Calculated properties

r2SCAN gives SrGeBr₆ [Fm3̄m] a ΔEf of -1.15 eV per atom.
HSE06 gives Rb2AuBr [P4/mmm] a ΔEf of -1.04 eV per atom.
r2SCAN gives SnZn₂BaGe [Imm2] a ΔEf of -0.36 eV per atom.
PBEsol predicts that ordered Cd₀.₅Hg₀.₅S [Pmc2₁] has a ΔEf of -0.42 eV per atom.
r2SCAN+D3(BJ) gives YLiI₄ [C2/m] a ΔEf of -1.80 eV per atom.
PBEsol gives boron selenide [Cmc2₁] a ΔEf of -0.07 eV per atom.
r2SCAN+D3(BJ) gives CdHOF [Pmn2₁] a ΔEf of -1.70 eV per atom.
HSE06 predicts that InTi₂Si [P4/mmm] (remark: doubtful: it includes the strain energy of another functional's geometry) has a ΔEf of -0.42 eV per atom.
HSE06 predicts that NbLaCa₂O₆ [I4/m] has a ΔEf of -3.05 eV per atom.
HSE06 predicts that AlSnSe2 [I4/mcm] has a ΔEf of -0.66 eV per atom.
r2SCAN+rVV10 predicts that Ga₃CuSb₂Te₂ [P4̄m2] has a ΔEf of -0.25 eV per atom.
r2SCAN+D3(BJ)-ATM gives RhClBr₂ [C2/m] a ΔEf of -0.82 eV per atom.